r2SCAN run on Co3Os (No. 187) finished: E_form = 0.2 eV/atom
HSE06 run on Cu2CoO4 (No. 227) finished: computed smallest direct gap = 1.65 eV
r2SCAN run on Ba2CoReO6 (No. 225) finished: mean atomic volume = 13 Å3/atom
r2SCAN run on ordered Hf0.5Zr0.5Mn2 (No. 186) finished: incompressibility = 88 GPa
r2SCAN+U+rVV10 run on Cs6Na2MnW6O24·12H2O (R-3m) finished: incompressibility = 38 GPa
G0W0@HSE06 with spin-orbit coupling run on NaAgCdS2 (P2/m) finished: signed inversion gap at the G0W0 level (negative when bands are inverted) = 2.17 eV, G0W0 class margin = 2.17 eV
G0W0 with spin-orbit coupling run on Ca3Zr2O7 (No. 63) finished: computed bandgap energy = 5.8 eV
r2SCAN run on chalcopyrite LiGaTe2, (110) surface plane finished: specific surface energy = 0.3 J m⁻²
r2SCAN run on Y3O (No. 167) finished: computed bandgap energy = 0.0 eV
rev-vdW-DF2 run on Nb2Te (No. 129) finished: net magnetic moment μ = 0.0 μB per atom
HSE06 run on Ag6AuIn (No. 187) finished: computed bandgap energy = 0.0 eV
r2SCAN+rVV10 run on β-GaO(OH) (Pmn21) finished: net magnetic moment μ = 0.0 μB per atom